Simulation summary

Sc2Ru3Ir [R-3m] | r²SCAN (remark: without LO-TO splitting) | highest phonon wavenumber at q = 0 (without LO–TO splitting): 291 cm⁻¹